According to PBEsol+D3, BeCu2SiTeSe3 in Pm has a density of states within about 0.4 eV of the Fermi energy of 0.296 states/eV per atom.
According to hybrid DFT (HSE06), GdSn3 in P4/mmm (-1.5% uniaxial strain along [110], other dimensions held) has a density of states within about 0.4 eV of the Fermi energy of 0.405 states/eV per atom and a maximum spin magnetic moment on a single atom of 7.188 μB.